1. Bi₂Rb₂Zr [No. 72]: r2SCAN+rVV10 number of electrons in occupied 6p states per Bi atom 4.1, normalized first moment of the occupied Bi 6p projected density of states about the VBM -1.55 eV